Computed values

| Crystal | Symmetry | Case | Theory | Remark | Result | experimental value |
|---|---|---|---|---|---|---|
| Sc4S3 | Cmmm | Te substituting for S (site 1 of 2), 1 in 12 | HSE06 | doubtful: it includes the strain energy of another functional's geometry | substitution energy 2.2 eV | - |
| NbWSSe3 | Pmn21 | two-dimensional (2D) nanosheet, 4 layers | LDA | - | density of states within about 0.2 eV of the Fermi level 0.459 states/eV per atom | - |
| monoclinic aluminium niobate | - | (110) facet, 7.2 Å film | r²SCAN | - | surface energy 0.9 J/m² | - |
| wurtz-stannite Cu2CdSiS4 | - | Nb_{Si}, 1 in 4 | SCAN+rVV10 | doubtful | calculated widest gap near the Fermi level 0.692 eV | undoped Cu2CdSiS4 (wurtz-stannite, Pmn21): band gap 2.45 eV (300 K, indirect) |
| Ra2ZnTeO6 | Fm-3m | V_{Ra}^0, 30-atom cell | HSE06 | - | calculated widest gap near the Fermi level 1.459 eV; calculated gap between filled and empty levels 0.000 eV; net spin moment of the cell 2 μB; largest spin moment on one atom 0.174 μB | - |
| Co5NiS8 | I-4m2 | neutral Ni-on-S antisite (next to 3 Co and 1 Ni), 28-atom cell | r²SCAN | - | mean outward shift of the defect site's first shell of neighbours 0.114 Å; largest shift of a host atom 0.264 Å | - |
| Sr3SnTe4 | Pmm2 | - | r²SCAN | - | volume 37 Å³ per atom | - |
| PtSi2 (platinum silicide) | Pnnm | Al_{Si}, 1 in 16 | HSE06 | - | density of states within about 0.4 eV of the Fermi level 0.261 states/eV per atom | - |
| YNi5B2 | Immm | - | LDA | - | density of states within about 0.4 eV of the Fermi level 0.537 states/eV per atom | - |
| intermetallic Y2VIrRh2 | C2/m | - | PET-OMAD-S (machine-learned potential) | - | formation energy -0.7 eV per atom | - |
| Cr3Se8 (chromium selenide) | R-3 | V_{Cr}^0, 33-atom cell, Se-rich | GGA-PBEsol | - | formation energy 0.9 eV | - |
| NpSe | Fm-3m | (110) surface, 6.0 Å film | r²SCAN | doubtful: it includes the strain energy of another functional's geometry | surface energy 0.8 J/m² | - |
| In5Ga2N7 (indium gallium nitride) | I-4m2 | - | GFN1-xTB (tight binding) | - | elastic constant C44 41.26 GPa; Poisson's ratio (Hill average) 0.317; Vickers hardness (empirical estimate) 5.212 GPa | - |
| YIrBi | P-62m | - | r²SCAN | - | formation energy -0.7 eV per atom | - |
| intermetallic Ti4V9 | R-3m | Vac_{V}^0 (14-fold site), 52-atom cell, Ti-rich | LDA | doubtful: it includes the strain energy of another functional's geometry | formation energy 2.9 eV | - |
| intermetallic Pd3AgZn | C2/m | Ag_{Zn}^0, 30-atom cell, from the pure elements | HSE06 | doubtful: it includes the strain energy of another functional's geometry | formation energy 1.7 eV | - |